{"formula": "ZB GaAs", "case": "As(Ga)-V(Ga) associate, M_tot = 1 μ_B at q = 0, M_tot = 0 μ_B at q = -1", "xc": "DD-r2SCAN", "remark": "such values missed their lab check", "effective phonon energy (charge 0, along the 0/-1 configuration coordinate) [meV]": 11, "relaxation energy (charge -1, from the geometry of charge 0) [eV]": 0.22, "Huang Rhys factor (charge -1, from the geometry of charge 0)": 15, "effective phonon energy (charge -1, along the 0/-1 configuration coordinate) [meV]": 14, "emission width at 0 K (electron capture at charge 0) [eV]": 0.15}